Calculations on antisite sulfur on the zinc sublattice (SZn) in MgZn2S3 in Imm2, #44 (at the chemical potential limit most favorable to the defect) with r²SCAN with HSE06 band edges yield a defect formation energy of the +3 charge state for EF at the valence band edge of 1.44 eV, a defect formation energy of the +2 charge state for EF at the valence band edge of 1.15 eV, a defect formation energy of the +1 charge state for EF at the valence band edge of 1.52 eV, a defect formation energy of the 0 charge state for EF at the valence band edge of 2.35 eV, a defect formation energy of the -1 charge state for EF at the valence band edge of 4.32 eV and a defect formation energy of the -2 charge state for EF at the valence band edge of 7.00 eV.
Calculations on N on O's site in Bi2Mg4O9 in P-3c1 (site 6f at 0.3 0 0.25, in equilibrium with the phases into which the crystal would decompose) with r²SCAN with HSE06 band edges yield a defect formation energy of the +3 charge state for EF at the valence band edge of 1.41 eV, a defect formation energy of the +2 charge state for EF at the valence band edge of 2.79 eV, a defect formation energy of the 0 charge state for EF at the valence band edge of 6.16 eV and a defect formation energy of the -1 charge state for EF at the valence band edge of 8.39 eV.